DFT results

As1 B2 N1 (C2/m), (010) facet, d_slab = 6.6 Å by GGA-PBE → surface energy γ 0.34 J m-2
Ge7Si (C2/m), (001) surface, 8.0 Å film, hydrogen-capped by PBE+D3 (remark: doubtful: it includes the strain energy of another functional's geometry) → γ (relative to bulk and molecular H₂) 0.465 J m-2
Ga9 Ta2 Zr1 (C2/m) by SevenNet-0 (machine-learned potential) → lowest optical-branch frequency at the BZ center (negative for an imaginary mode) 37.29 cm⁻¹
ZrTi4N5 (C2/m), neutral Ti vacancy (site 1 of 2), 30-atom cell, from the pure elements by PET-OMAD-S (machine-learned potential) → E_form 3.44 eV
Mg3 O4 Zn1 (R-3m), neutral Mg-site vacancy (VMg) (site 2 of 2), 32-atom simulation cell, with respect to the elemental phases by GGA-PBEsol → E_form 8.35 eV
Ag2 Mg1 (C2/m), neutral Ag-site vacancy (VAg) (site 3 of 3), 36 atoms per supercell by GGA-PBE → electronic DOS in a window of about ±0.4 eV centered on the Fermi energy 0.321 states/eV per atom
Cd1 Mg3 Mn1 O6 Zn1 (Cm) by GGA-PBEsol → magnetic moment 0.41 μ_B/atom
cubic GaP, (110) facet, d_slab = 21.1 Å by GGA-PBEsol → valence band maximum below the vacuum level 5.29 eV [experimental value: ionisation energy 5.98 eV (single crystal, (110) face, 1x1 surface)]